DFT results

compound & theory & remark & result \\
\hline
melt-quenched amorphous Te0.55Ge0.25Se0.2 & r2SCAN & a learned potential made the glass & static dielectric constant 19.0 \\
melt-quenched amorphous Zr0.5Bi0.4Nb0.1Ox & r2SCAN+rVV10 & a learned potential made the glass & mass density 6.794 g/cm3; elastic modulus 87.7 GPa; average cation coordination 5.92; mean bond length 2.175 Å; formation energy per atom -2.74 eV/atom \\
melt-quenched amorphous Zn0.66W0.2Si0.14Ox & r2SCAN+rVV10 & a learned potential made the glass & mass density 5.484 g/cm3; elastic modulus 70.0 GPa; average cation coordination 4.47; mean bond length 1.913 Å; formation energy per atom -2.02 eV/atom \\
amorphous Ge18Si6Se45.6Te30.4 & r2SCAN+D3 & a learned potential made the glass & formation energy per atom -0.120 eV/atom \\
melt-quenched amorphous Si0.63B0.25Zn0.12Ox & r2SCAN & a learned potential made the glass & static dielectric constant 4.77 \\
melt-quenched amorphous Nb0.44Te0.56Ox & r2SCAN with HSE06's shift & a learned potential made the glass & computed optical band gap (Tauc) 3.58 eV; refractive index n at λ = 633 nm 2.208 \\
melt-quenched amorphous B0.68Y0.17Si0.15Ox & r2SCAN with HSE06's shift & a learned potential made the glass & computed optical band gap (Tauc) 6.85 eV; refractive index n at λ = 633 nm 1.614 \\
melt-quenched amorphous silicon lanthanum oxynitride (Si0.64La0.36O1.324N0.331) & a learned potential & - & mass density 4.125 g/cm3; atomic density (N) 70.31 atoms/nm³; mean coordination of the cations 5.142 \\
amorphous Ge30Te36Se34 & r2SCAN & a learned potential made the glass & static dielectric constant 15.8 \\
amorphous Si94Sr6 oxide & r2SCAN with HSE06's shift & a learned potential made the glass & computed optical band gap (Tauc) 7.26 eV; refractive index n at λ = 633 nm 1.484 \\
amorphous Ni50B30W20 & r2SCAN & a learned potential made the glass & mass density 11.28 g/cm3; average coordination number Z 11.6; mean bond length 2.416 Å; formation energy per atom -0.0674 eV/atom \\
melt-quenched amorphous B0.45Si0.3Ca0.25Ox & r2SCAN & a learned potential made the glass & static dielectric constant 6.13 \\
a-Co0.43Fe0.27B0.22Al0.08 & r2SCAN & a learned potential made the glass & mass density 7.351 g/cm3; average coordination number Z 12.1; mean bond length 2.439 Å; formation energy per atom -0.0442 eV/atom \\
amorphous Ta50Ti30Bi20 oxide & r2SCAN+rVV10 & a learned potential made the glass & mass density 7.154 g/cm3; elastic modulus 92.5 GPa; average cation coordination 5.76; mean bond length 2.047 Å; formation energy per atom -2.85 eV/atom \\
a-Co0.82C0.07B0.06P0.05 & r2SCAN & a learned potential made the glass & mass density 8.348 g/cm3; average coordination number Z 11.9; mean bond length 2.432 Å; formation energy per atom 0.115 eV/atom \\
melt-quenched amorphous BCNH (atomic ratio B:C:N:H = 57:24:13:6, density 2.337 g/cm³) & r2SCAN with HSE06's shift & a learned potential made the glass; this method failed a lab check: refractive index & refractive index n at λ = 633 nm 2.826 \\
melt-quenched amorphous Te0.34Ge0.28Se0.24Sb0.14 & r2SCAN+rVV10 & a learned potential made the glass & mass density 5.245 g/cm3; elastic modulus 22.4 GPa; average coordination number Z 2.77; mean bond length 2.653 Å; formation energy per atom -0.0491 eV/atom \\
amorphous P10Se90 & r2SCAN+rVV10 & a learned potential made the glass & mass density 4.033 g/cm3; elastic modulus 12.4 GPa; average coordination number Z 2.10; mean bond length 2.336 Å; formation energy per atom 0.0803 eV/atom \\
melt-quenched amorphous Ti0.73Bi0.19W0.08Ox & r2SCAN+rVV10 & a learned potential made the glass & mass density 5.395 g/cm3; elastic modulus 93.7 GPa; average cation coordination 5.70; mean bond length 2.024 Å; formation energy per atom -2.89 eV/atom \\
amorphous B60N40 at 2.853 g/cm³ & r2SCAN+rVV10 & a learned potential made the glass & elastic modulus 434 GPa; average coordination number Z 3.93; mean bond length 1.596 Å; formation energy per atom -0.621 eV/atom; P 3.1 GPa \\
melt-quenched amorphous Te0.57Si0.19S0.14Ge0.1 & r2SCAN & a learned potential made the glass & static dielectric constant 14.6 \\
amorphous Si36Te64 & r2SCAN with HSE06's shift & a learned potential made the glass; this method failed a lab check: Tauc gap, between like materials & computed optical band gap (Tauc) 1.29 eV \\
melt-quenched amorphous SiTiOx (Si:Ti = 92:8) & r2SCAN & a learned potential made the glass & static dielectric constant 4.12 \\
melt-quenched amorphous Hf0.49Ta0.32Lu0.19Ox & r2SCAN & a learned potential made the glass & static dielectric constant 18.1 \\